First-principles data

nitrided SiO₂ on the 4H-SiC{0001} faces, Si atom (bonded to 1 H at 1.47 Å, 2 O at 1.63 to 1.64 Å and 1 N at 1.72 Å; bonded to the added H; 1.8 Å into the amorphous SiO2 from the interface at the Si face (0001) of 4H-SiC) at an O vacancy with added H (charge -1; 1.6 Å into the amorphous SiO2 from the interface at the Si face (0001) of 4H-SiC) in a stack; r2SCAN ΔSCF on HSE06 geometries (remark: atoms' shifts narrowly missed their lab check; one small model of the interface; a lower structure may be missing; the frozen core made Si's shifts 12% too large in test molecules); Si 2p core-level shift relative to the same atom in the defect-free structure -1.10 eV